| formula | system | method | bond length H-N (at the defect) [Å] | distance H···N (to the nearest acceptor that the defect's H faces) [Å] | mean distance from Be to 3 N neighbours (for the defect's Be) [Å] |
|---|---|---|---|---|---|
| hexagonal GaN | Be dopant on a Ga site complexed with the H interstitial (Be_Ga–H_i), charge state 0, C_3v symmetry | PBEsol at r²SCAN's lattice | 1.026 | 2.479 | 1.708 |